First-principles data

r2SCAN gives one added atom of gallium in MoN (Pnma) (on a N site, having kicked out the N atom) a Ga Bader charge of -0.33 e, a local magnetic moment on Ga of 0 Bohr magnetons, an Ω_rel of 21.0 Å3, a nearest Ga–Mo separation of 2.36 Å and a nearest Ga–N separation of 2.60 Å. r²SCAN-D4/SMD//B3LYP-D4 predicts that wet-chemical Ge-Si bond oxidation in SiGe (GeH2(OH)-SiH3 cluster) by aqueous H2O2 containing HCl (1 mol dm⁻³ preassociated etchant, 3 further water molecules treated explicitly, oxidation in more than one elementary step) (remark: this method missed its lab check; ωB97M-V's barriers for Ge and SiGe are far above those from measured etch rates) has a Gibbs free energy barrier at 25 °C (largest rise from the reactants or any preceding minimum) of 74.3 kJ mol⁻¹ and a decadic logarithm of the Eyring–Polanyi rate per bond in s⁻¹ at 25 °C with the pre-formed etchant complex at 1 mol dm⁻³ of -0.2. r²SCAN+rVV10 with HSE06 band edges gives tantalum substituting for cadmium (Ta_{Cd}) in ordered Mg0.75Cd0.25Te (P-43m) (atomically ordered alloy, each species in equilibrium with its pure elemental phase) (remark: not checked against measurements) a formation energy with the Fermi level at midgap of 2.80 eV and a favored charge state for the Fermi level at the gap center of 1 e. PBEsol gives Cu 2-mer on clean Si(100) reconstructed p(2×2) with buckled dimers (putative global minimum, unreacted with the surface) (remark: the same calculation in r2SCAN+rVV10 missed its lab check; may include a change of the surface itself; an atom lies within the surface; includes the cost of raising sunken adatoms to the surface; the intact adatom is only metastable) a binding energy per atom relative to isolated adatoms (positive = bound) of -0.38 eV and a binding energy of one atom to the rest of the adsorbed cluster, relative to an isolated adatom (positive if bound) of -0.75 eV. BEEF-vdW on rescaled rev-vdW-DF2 geometries gives Cl diffusion into the Si-terminated C49-TiSi2(021) surface (axes a < c < b, 1.2 Cl atoms/nm², from its most stable site on the surface to that up to 2.37 Å deep) (remark: not checked against measurements; the real surface would probably be partly covered by its own adatoms; the saddle leads to a state with a displaced host atom) an overall ΔE‡ (no ZPE correction) of 6.89 eV. rev-vdW-DF2 with spin-orbit coupling gives a van der Waals stack of 5 MoSe2 sheets in the order AbA, BcB, AbA, CaC, AbA (anion positions in capital letters, lowest atomic plane first) (remark: not checked against measurements) a CB edge position (0.56 of the way from the zone centre to K) vs. top vacuum level of -4.323 eV, a layer-resolved CBM weight (layer 1, numbered bottom to top) of 4 %, a layer-resolved CBM weight (layer 2, numbered bottom to top) of 12 %, a layer-resolved CBM weight (layer 3, numbered bottom to top) of 30 %, a layer-resolved CBM weight (layer 4, numbered bottom to top) of 40 % and a layer-resolved CBM weight (layer 5, numbered bottom to top) of 14 %. r²SCAN+rVV10 predicts that the reaction B(C2H5)2* → BC2H5* + H* + C2H4(g) (β-hydride elimination; the group's β H atom goes to a surface Ge atom that is three or more bonds from its site) at the two atoms of one dimer (Ge-B(C2H5)2 and Ge-H) on Si(001) 2×1 surface with the first layer replaced by Ge, without co-adsorbates (surface cell area 2.36 nm²) (remark: the saddle covers only part of the step) has a ZPE contribution to the activation energy of -0.20 eV. r2SCAN gives a Zn atom (bonded to 5 O; to 6 O without the defect; 3.51 Å from the defect) at an O vacancy holding one H (charge -1; as H on metal; the missing O was bonded to 3 Ga; nearest metals Ga at 1.7 Å, Ga at 1.8 Å, Ga at 2.2 Å, Zn at 2.9 Å and Ga at 3.1 Å) in Ga-Zn-O in the amorphous phase (Ga:Zn at. ratio 2:1) (remark: such values missed their lab check; a learned potential made the glass; metals trap two of the electrons) a nuclear quadrupole coupling constant C_Q of ⁶⁷Zn of 22.8 MHz and an asymmetry ηQ of the quadrupole coupling tensor of 0.21.